First-principles data

Task: estimate the r²SCAN result for the (110) face of Ni3Pt [Pmmm, orthorhombic] (terminated by Ni3Pt over Ni3Pt).
Answer: surface energy 1.83 J/m^2

Task: estimate the r²SCAN result for the (110) face of ErFe4Al8 [I4/mmm, tetragonal] (terminated by 2 Fe over 2 Al).
Answer: electron work function 4.05 eV

Q: What does HSE06 give for the (110) face of Ba4TiP4 [P-43n, cubic] (terminated by Ba over P, Ba, BaP, TiP, Ba, P (out of BaP) and BaP, from the bulk band edges)?
A: The EA is 0.98 eV.

Q: What does HSE06 give for the (001) face of SrMgO2 [Pnma, orthorhombic] (terminated by O over SrMg, from the bulk band edges)?
A: The ionization potential is 6.89 eV.

Task: estimate the r2SCAN with HSE06 band edges result for a substitutional aluminum impurity at the zinc site (AlZn) in NaAgZnF4 [Imma, orthorhombic] (in the growth that favours it most) (remark: further charges may be stable).
Answer: formation energy at the VBM for charge state +1 -0.73 eV and formation energy at the VBM for charge state -1 6.33 eV

Q: What does r2SCAN with HSE06 band edges give for a vacancy on the fluorine sublattice (VF) in cesium tetrafluoroantimonate [Pbam, orthorhombic] (site 4g at 0.11 0.72 0)?
A: The donor level (+/0) above Ev is 3.82 eV, the donor level (+/0) below Ec is 2.03 eV, the acceptor level (0/-) above Ev is 4.04 eV and the acceptor level (0/-) below Ec is 1.80 eV.

Q: What does HSE06 give for a substitutional nitrogen impurity at the sulfur site (NS) in Hg2ZnS3 [Cmc21, orthorhombic] (site 4a at 0 0.36 0.85)?
A: The double donor level (2+/+) above Ev is 0.33 eV, the double donor level (2+/+) below Ec is 0.93 eV, the transition level (+/-) above Ev is 0.57 eV and the transition level (+/-) below Ec is 0.69 eV.

Q: What does HSE06 give for the (101) surface of CuZn2InSe4 [I-42m] (ending in half a plane of Cu over Se, from the bulk band edges)?
A: The EA is 4.41 eV.

Task: estimate the r2SCAN+U result for the (11-1) face of alpha-nickel(II) molybdate [C2/m, monoclinic] (terminated by 3 O over Mo, from the bulk band edges).
Answer: EA 4.83 eV

Task: estimate the r²SCAN result for the (010) surface of Cu3Al [Pmmn] (ending in half a plane of CuAl over 2 Cu).
Answer: azimuthally averaged tensile surface stress 1.8 N/m

Q: What does HSE06 give for La on Hf's site next to La on Hf's site in HfZrO4 [Pc] (an ordered alloy) (remark: La_Hf–La_Hf(-2) can rearrange into a lower defect; La_Hf–La_Hf can rearrange into a lower defect)?
A: The metastable double acceptor level (-/2-) above Ev is 0.89 eV and the metastable double acceptor level (-/2-) below Ec is 4.69 eV.

Q: What does r2SCAN with HSE06 band edges give for a substitutional oxygen impurity at the arsenic site (OAs) in chalcopyrite magnesium germanium diarsenide?
A: The number of unpaired electrons per defect of charge +1 is 0.00, the number of unpaired electrons per defect of charge 0 is 1 and the number of unpaired electrons per defect of charge -1 is 0.00.